At the GGA-PBEsol level, the band of the bend of CH bonded to two C and Ru (mixed with the C-C stretch of CH bonded to two C and Ru; the 3rd highest in wavenumber of 6 such; 2 modes per cell) at the reacting site after the step O-H* + RuCpEt(CO)2 → O-Ru(C5H5)(CO)2* + C2H6 on alpha-cristobalite SiO2 (101) surface carrying 4.9 × 10¹⁴ single silanols/cm² (1.6 nm² surface cell) (remark: not checked against measurements; the product may have lower forms) shows an integrated IR absorption intensity per cell, polarised along the surface normal of 2.3 km/mol.